Computed values

A surface P atom (bonded to In, and to 3 O of the adsorbate; 0.5 Å above the adsorbate-free surface's top heavy atom) beside reacted RuO4 (split into O3Ru (on In and P) and O (on In and P)) on bare InP(110) (coverage 0.68 per nm²) was studied in r2SCAN+rVV10 (remark: other products may be lower), where its r(P-In) equals 2.56 Å, its closest P–O contact distance to the adsorbate equals 1.52 Å and its longest surface–adsorbate P–O bond equals 1.62 Å.